crystal	space group	system	functional	remark	result
corundum (Al$_{2}$O$_{3}$)	-	beryllium atom occupying an aluminum lattice site (BeAl)	HSE06	this charge state isn't settled	d$_{min}$(Be–O), q = -1 1.65 Å; Be displacement from the ideal lattice site, charge state -1 0.47 Å
bixbyite In2O3	Ia-3	Be on In's site, on the 24d site with 6 O neighbours at a mean 2.19 Å	HSE06	-	d$_{min}$(Be–O), q = +3 1.60 Å; Be displacement from the ideal lattice site, charge state +3 0.89 Å; d$_{min}$(Be–O), q = +2 1.65 Å; Be displacement from the ideal lattice site, charge state +2 0.70 Å; d$_{min}$(Be–O), q = +1 1.65 Å; Be displacement from the ideal lattice site, charge state +1 0.59 Å
ZnInGaO4	R3m	Be on Ga's site	DD-RSH-CAM	-	d$_{min}$(Be–O), q = +1 1.62 Å; Be displacement from the ideal lattice site, charge state +1 0.40 Å; d$_{min}$(Be–O), q = 0 1.60 Å; Be displacement from the ideal lattice site, charge state 0 0.42 Å; d$_{min}$(Be–O), q = -1 1.61 Å; Be displacement from the ideal lattice site, charge state -1 0.39 Å